First-principles data

## third transition state in the aqueous cleavage of the Si-O bond of Si(CH2Cl)(OH)2-OSiH3 (a cluster model of a low-k film or a silane's monolayer) by HF with H3O⁺, 3 further explicit waters, etchant at 1 mol/L, its parts already together, associative path; at this point: H transfer
B3LYP-D4/C-PCM results
d(Si–O) for the bond to the leaving group: 1.913 Å
imag. freq. (abs. value): 454 1/cm